Calculated properties

When Li2In2STe3 (C2) is calculated with DD-r2SCANH, the calculated energy band gap is 2.68 eV. When AgAuLi₂S₄Ti (I222, orthorhombic) is calculated with hybrid DFT (HSE06), the calculated lowest direct band-gap energy E_dir is 2.466 eV. We ran DFT-PBEsol on Fe₄Pt₅ (I4/mmm, tetragonal) and found that its formation energy from the elements is -0.13 eV per atom. When AsC₂GaMo₄ (P-6m2, hexagonal) is calculated with DFT-PBEsol, the mean density of states in a window of roughly ±0.2 eV centred on E_F is 0.592 states/eV per atom, the shear modulus (VRH average) is 82.73 GPa, the Hill-averaged Young's modulus is 220.1 GPa, the elastic modulus C11 is 323.2 GPa, the elastic modulus C12 is 119.2 GPa and the elastic modulus C13 is 184.9 GPa. We ran hybrid DFT (HSE06) on AuClIK (Cm, monoclinic) (remark: doubtful: it includes the strain energy of another functional's geometry) and found that its ΔH_mix relative to KAuCl₂ (R-3m) and KAuI₂ (R-3m) is 7.807 meV per atom. We ran DFT (LDA) on Hf₄N₃O (Cmmm, orthorhombic) and found that its calculated energy band gap is 0.00 eV. We ran DFT (r2SCAN) on Cu2FeGeSe4 (I-42m) and found that its net spin moment is 0.00 μB per atom. When Sc4CSe3 (Cmmm) is calculated with DFT-PBEsol (remark: without LO-TO splitting), the highest-frequency Γ mode without LO–TO splitting is 455 cm⁻¹.